First-principles data

| compound | symmetry | functional | result |
|---|---|---|---|
| Al3AuNiPtZr3 | No. 174 | r2SCAN meta-GGA | ωp 2.65 eV; Fermi-surface rms average of vF 3.29 ×10⁵ m/s; product of electrical resistivity ρ and carrier mean free path λ 24.7 ×10⁻¹⁶ Ω m²; minimum plasma energy ħω_p 1.68 eV; largest principal plasma frequency 3.93 eV; electrical resistivity times electron mean free path (ρ·λ) for transport along the best axis 11.4 ×10⁻¹⁶ Ω m² |
| CaNiSiSr | No. 160 | r2SCAN+rVV10 | optical dielectric constant (real part, 633 nm) -5.2; imaginary relative permittivity (2nk) at 633 nm 7.7 |